Computed values

compound  system  functional  remark  result
anatase phase of TiO<sub>2</sub>  (001) epilayer with -2% biaxial strain, sp. gr. I41/amd  GGA-PBEsol  not checked against measurements  energy of the strained cell relative to the stress-free cell 23.5 meV per formula unit; average in-plane stress σ<sub>avg</sub> (> 0 for tension) -5.4 GPa
Ba-alloyed SrTiO<sub>3</sub> perovskite with 1 Ba on the Sr sublattice per 4 formula units  (110) film at -2% biaxial strain, space group Pmm2  GGA-PBEsol  not checked against measurements; for one orientation of the dopants  energy of the strained cell relative to the stress-free cell 50.2 meV per formula unit; average in-plane stress σ<sub>avg</sub> (> 0 for tension) -7.2 GPa
rutile TiO<sub>2</sub> with 1 Ti replaced by Hf in a supercell of 8 formula units  epitaxial (110) film fully strained on RuO<sub>2</sub>, monoclinic Cm phase  r2SCAN+rVV10  not checked against measurements; for one orientation of the dopants; its symmetry isn't settled  energy of the strained cell relative to the stress-free cell 76.3 meV per formula unit; average in-plane stress σ<sub>avg</sub> (> 0 for tension) 1.2 GPa; ε<sub>in</sub>-plane imposed through the basal lattice constant (tensile strain positive) -3.35 %; in-plane strain ε<sub>c</sub> imposed through lattice constant c (tensile > 0) 4.00 %
rutile TiO2  (001) film clamped to the lattice of IrO2, space group P42/mnm  GGA-PBEsol  not checked against measurements  energy of the strained cell relative to the stress-free cell 50.6 meV per formula unit; average in-plane stress σ<sub>avg</sub> (> 0 for tension) -10.4 GPa; misfit strain u<sub>m</sub> (biaxial, u<sub>m</sub> > 0 for tension) -2.63 %
rutile TiO2 with 1 Al for Ti and 1 Ta for Ti in 8 formula units  lowest arrangement found, (101) film clamped to the lattice of SnO2, space group P1  LDA  not checked against measurements; for one orientation of the dopants  energy of the strained cell relative to the stress-free cell 136.7 meV per formula unit; average in-plane stress σ<sub>avg</sub> (> 0 for tension) 13.2 GPa; ε<sub>in</sub>-plane imposed through the basal lattice constant (tensile strain positive) 3.82 %; in-plane strain ε<sub>c</sub> imposed through lattice constant c (tensile > 0) 8.99 %
rutile cell of 16 TiO<sub>2</sub> formula units with 2 Ti replaced with Al and 1 O atom removed  most energetically favorable configuration examined, (101) film with +1% biaxial misfit strain, symmetry P1  LDA  not checked against measurements; the rutile cell can't hold a distortion that may lower it; for one orientation of the dopants  energy of the strained cell relative to the stress-free cell 6.6 meV per formula unit; average in-plane stress σ<sub>avg</sub> (> 0 for tension) 3.4 GPa
Ba-alloyed SrTiO<sub>3</sub> perovskite with 3 Ba on the Sr sublattice per 4 formula units  lowest arrangement found, (001) film clamped to the lattice of LaNiO3, space group P4mm  r2SCAN+rVV10  not checked against measurements; for one orientation of the dopants  energy of the strained cell relative to the stress-free cell 177.3 meV per formula unit; average in-plane stress σ<sub>avg</sub> (> 0 for tension) -10.8 GPa; misfit strain u<sub>m</sub> (biaxial, u<sub>m</sub> > 0 for tension) -4.33 %
Hf-alloyed SrTiO<sub>3</sub> perovskite with 1 Hf on the Ti sublattice per 4 formula units  pseudomorphic (001) layer, equibiaxial strain -2%, crystal symmetry P4  GGA-PBEsol  not checked against measurements; for one orientation of the dopants  energy of the strained cell relative to the stress-free cell 21.7 meV per formula unit; average in-plane stress σ<sub>avg</sub> (> 0 for tension) -4.2 GPa
rutile cell of 8 TiO<sub>2</sub> formula units with 2 Ti replaced with Al and 1 O atom removed  most stable configuration found, (100)-oriented film, 0% in-plane biaxial strain, Cm symmetry  GGA-PBEsol  not checked against measurements  energy of the strained cell relative to the stress-free cell 0.0 meV per formula unit; average in-plane stress σ<sub>avg</sub> (> 0 for tension) 0.0 GPa
rs-MgO (16-f.u. supercell, 2 Mg replaced with Be)  (001) epilayer at -1% biaxial strain, single SQS cell of P1 symmetry  LDA  not checked against measurements  energy of the strained cell relative to the stress-free cell 3.3 meV per formula unit; average in-plane stress σ<sub>avg</sub> (> 0 for tension) -3.0 GPa
Ruddlesden-Popper-type Sr<sub>3</sub>Zr<sub>2</sub>O<sub>7</sub>  (001) film at +2% biaxial strain, space group Cmc21  LDA  not checked against measurements  energy of the strained cell relative to the stress-free cell 96.4 meV per formula unit; average in-plane stress σ<sub>avg</sub> (> 0 for tension) 4.5 GPa
perovskite polymorph of SrTiO<sub>3</sub>  (110) film at -2% biaxial strain, space group Imm2  GGA-PBEsol  not checked against measurements  energy of the strained cell relative to the stress-free cell 44.6 meV per formula unit; average in-plane stress σ<sub>avg</sub> (> 0 for tension) -6.7 GPa